{"compound": "Ta₂Se (tantalum selenide)", "space_group": "P4/nmm", "method": "HSE06+D3(BJ)", "density of states within about 0.4 eV of the Fermi energy [states/eV per atom]": 0.388}